Simulation summary

Formula & Space group & Method & Result \\
\hline
CdZn$_4$Se$_4$Te & Imm2 & Stillinger-Weber (force field) & G$_{Hill}$ 28.00 GPa; E$_{VRH}$ 73.50 GPa; Poisson's ratio ν$_H$ in the Hill approximation 0.312; v$_L$ (polycrystal) 4.331 km s⁻¹; speed of sound (shear waves, polycrystal) 2.263 km s⁻¹; Debye temperature Θ$_D$ from the average sound velocity 258.4 K \\
RbBaBi & P4/nmm & PET-OMat-S+D3(BJ) (machine-learned potential) & G$_{Hill}$ 6.08 GPa; E$_{VRH}$ 15.93 GPa; elastic stiffness constant C$_{11}$ 22.07 GPa; elastic stiffness constant C$_{12}$ 12.84 GPa; elastic stiffness constant C$_{13}$ 7.61 GPa; elastic stiffness constant C$_{33}$ 25.09 GPa \\
Hf$_2$ZrCo$_3$Zn$_3$In$_3$ & Imm2 & DFT-PBEsol & G$_{Hill}$ 42.00 GPa; E$_{VRH}$ 114.7 GPa; maximum zone-centre vibrational frequency of the computational cell 225.8 cm-1; mixing enthalpy with respect to F-43m ZrCoZnIn and F-43m HfCoZnIn -0.435 meV/atom; Poisson's ratio ν$_H$ in the Hill approximation 0.365; v$_L$ (polycrystal) 4.381 km s⁻¹ \\
TiN2O6F2 & P-3 & rVV10 & G$_{Hill}$ 29.47 GPa; E$_{VRH}$ 67.93 GPa; elastic stiffness constant C$_{11}$ 120.7 GPa; elastic stiffness constant C$_{12}$ 13.46 GPa; elastic stiffness constant C$_{13}$ 17.97 GPa \\
TiGeO$_4$ & Cmmm & PET-OMAD-S (machine-learned potential) & G$_{Hill}$ 113.7 GPa; E$_{VRH}$ 290.9 GPa; Poisson's ratio ν$_H$ in the Hill approximation 0.280; v$_L$ (polycrystal) 8.488 km s⁻¹; speed of sound (shear waves, polycrystal) 4.693 km s⁻¹; Debye temperature Θ$_D$ from the average sound velocity 725.1 K \\
InAlB$_2$Sb$_3$P & Pmm2 & PET-MAD-S 1.6 (machine-learned potential) & G$_{Hill}$ 36.02 GPa; E$_{VRH}$ 92.37 GPa; maximum zone-centre vibrational frequency of the computational cell 566.5 cm-1; mixing enthalpy with respect to Pmm2 InAlB$_2$P$_4$ and Pmm2 InAlB$_2$Sb$_4$ 33.72 meV/atom; Poisson's ratio ν$_H$ in the Hill approximation 0.282; Vickers hardness predicted by an empirical model 5.440 GPa \\
Ca2V2O7 & C2/m & DFT-r2SCAN & G$_{Hill}$ 31.88 GPa; E$_{VRH}$ 84.37 GPa; maximum zone-centre vibrational frequency of the computational cell 937.2 cm-1; Poisson's ratio ν$_H$ in the Hill approximation 0.323; v$_L$ (polycrystal) 6.385 km s⁻¹; speed of sound (shear waves, polycrystal) 3.262 km s⁻¹ \\
Mn$_2$RuAl$_3$ & P4/mmm & MACE-MPA-0 (machine-learned potential) & G$_{Hill}$ 71.86 GPa; E$_{VRH}$ 180.1 GPa; elastic stiffness constant C$_{11}$ 190.4 GPa; elastic stiffness constant C$_{12}$ 99.34 GPa; elastic stiffness constant C$_{13}$ 96.93 GPa; elastic stiffness constant C$_{33}$ 140.7 GPa \\